First-principles data

Q: What does LAK on r2SCAN geometries give for a Zn atom (with a share of the trapped electrons; neighbours O at 1.85, 2.08 and 2.13 Å; nearest metal In at 2.53 Å; 4.87 Å from the defect) at interstitial H (charge -1; as a hydroxyl; nearest metals Zn at 2.1 Å, Ga at 2.3 Å, Ga at 2.5 Å, In at 2.9 Å and In at 3.2 Å) in amorphous InGaZnO4 quenched at 270 K/ps (remark: such values missed their lab check; a learned potential made the glass; metals trap two of the electrons, and in HSE06 such forms are almost never as stable as charge +1; includes a lasting rearrangement of the glass)?
A: The ⁶⁷Zn quadrupole coupling constant (C_Q) is -29.3 MHz and the asymmetry parameter η of the electric field gradient tensor is 0.47.